At the harmonic transition-state theory on RPBE//rev-vdW-DF2 level, the reaction Ir(C2H4)2(Cp)* → Ir(cyclo[CCHCHCHCH])(C2H4)2* + H* on Ir(211) precovered with 1.6 (Cp) per nm² (surface cell area 1.82 nm²) (remark: an adsorbate's ring lies on the surface, and has nearly left its metal; may be too fast, as any rise to the separated fragments isn't counted; the reactant is unbound in this method, so this means little) shows a decadic logarithm of the forward rate coefficient in s⁻¹ at 200 °C of 9.3, a decadic logarithm of the forward rate coefficient in s⁻¹ at 300 °C of 10.0 and a decadic logarithm of the forward rate coefficient in s⁻¹ at 400 °C of 10.5.